| Crystal | Space group | System | Functional | Remark | Solution energy of Rh under Al-rich conditions, relative to bulk Rh [eV] | Solution energy of Rh under Sc-rich conditions, relative to bulk Rh [eV] |
|---|---|---|---|---|---|---|
| Al₃Sc | Pm3̄m | rhodium substituting for aluminum, chemical-potential range limited by precipitation of the pure elements or by vacancies forming spontaneously, without other compounds as competing phases | optB86b-vdW on r2SCAN geometries | not checked against measurements | -1.21 | -1.85 |